First-principles data

cubic Ni3Sb (space group Pm-3m, #221) by HSE06 → formation energy -0.15 eV/atom [observed: Ni3Sb (δ, Pmmn): formation enthalpy = -75.3 kJ/mol, or -0.195 eV/atom]
cubic BiAuPt6 (space group Fm-3m, #225) by PET-OMat-S (machine-learned potential) → formation energy -0.01 eV/atom
cubic Zr3HfN (space group Pm-3m, #221) by GGA-PBEsol → formation energy -0.80 eV/atom
trigonal GeAs4STe6 (space group P-3m1, #164) by rVV10 → formation energy -0.04 eV/atom